{"compound": "tetragonal sodium azide (NaN3)", "space_group": "#140", "method": "LDA", "remark": "doubtful: it includes the strain energy of another functional's geometry", "E_f [eV atom⁻¹]": -0.3, "measured": "NaN3 (R-3m): formation enthalpy 21.71 kJ/mol (298 K)"}
{"compound": "rhombohedral HgZn4S2Se3", "space_group": "#160", "method": "LDA", "remark": "doubtful: it includes the strain energy of another functional's geometry", "E_f [eV atom⁻¹]": -0.6}
{"compound": "trigonal WTi5N3", "space_group": "#156", "method": "r2SCAN", "E_f [eV atom⁻¹]": -1.2}
{"compound": "Ti3Rh", "space_group": "Pm-3n", "method": "HSE06", "E_f [eV atom⁻¹]": -0.5}
{"compound": "tetragonal sodium bismuth fluoride (NaBiF4)", "space_group": "#141", "method": "LDA", "remark": "doubtful: it includes the strain energy of another functional's geometry", "E_f [eV atom⁻¹]": -2.7}
{"compound": "orthorhombic BaTl2Te4", "space_group": "#66", "method": "r2SCAN+SOC", "remark": "doubtful: it includes the strain energy of another functional's geometry", "E_f [eV atom⁻¹]": -0.7}
{"compound": "orthorhombic Zr3SeS", "space_group": "#63", "method": "HSE06", "E_f [eV atom⁻¹]": -1.3}
{"compound": "orthorhombic TiAg2", "space_group": "#63", "method": "PET-OMat-S (machine-learned potential)", "remark": "not the ground state", "E_f [eV atom⁻¹]": 0.0}
{"compound": "cubic ScZrRuRh", "space_group": "#216", "method": "HSE06", "remark": "doubtful: it includes the strain energy of another functional's geometry", "E_f [eV atom⁻¹]": -1.0}
{"compound": "tetragonal CaAuPtGe2", "space_group": "#119", "method": "BLYP", "E_f [eV atom⁻¹]": -0.5}
{"compound": "tetragonal Mo5Nb3", "space_group": "#123", "method": "r2SCAN+D3(BJ)-ATM", "E_f [eV atom⁻¹]": -0.1}
{"compound": "tetragonal Ta2W2Cu", "space_group": "#139", "method": "PBEsol", "E_f [eV atom⁻¹]": 0.1}
{"compound": "tetragonal Zr4Cu3In", "space_group": "#123", "method": "SevenNet-0 (machine-learned potential)", "E_f [eV atom⁻¹]": -0.1}
{"compound": "monoclinic Y2InSc3O6", "space_group": "#12", "method": "PBEsol", "E_f [eV atom⁻¹]": -2.5}
{"compound": "tetragonal IrNiSn4", "space_group": "#123", "method": "PBEsol", "E_f [eV atom⁻¹]": -0.3}
{"compound": "Ga3AlN3P", "space_group": "P3m1", "method": "SG4", "E_f [eV atom⁻¹]": -0.4}
{"compound": "orthorhombic NbVN2", "space_group": "#26", "method": "r2SCAN", "E_f [eV atom⁻¹]": -1.3}
{"compound": "ZrAgAl2", "space_group": "P4/mmm", "method": "PBEsol", "E_f [eV atom⁻¹]": -0.4}
{"compound": "tetragonal LaCeY6Ag4", "space_group": "#139", "method": "MACE-MPA-0 (machine-learned potential)", "E_f [eV atom⁻¹]": -0.2}
{"compound": "monoclinic Na3Cu2AuC6", "space_group": "#12", "method": "PBEsol", "E_f [eV atom⁻¹]": 0.4}
{"compound": "hexagonal LuVN2", "space_group": "#194", "method": "TPSS", "remark": "doubtful: it includes the strain energy of another functional's geometry", "E_f [eV atom⁻¹]": -1.4}
{"compound": "rhombohedral cadmium titanate (CdTiO3)", "space_group": "#161", "method": "MACE-MPA-0 (machine-learned potential)", "E_f [eV atom⁻¹]": -2.4, "measured": "CdTiO3 (phase not stated): formation enthalpy -1231.8 kJ/mol (298 K)"}
{"compound": "cubic Al4Sb3As", "space_group": "#221", "method": "HSE06", "E_f [eV atom⁻¹]": 0.0}
{"compound": "orthorhombic GaAl2As3", "space_group": "#21", "method": "WC", "E_f [eV atom⁻¹]": -0.4}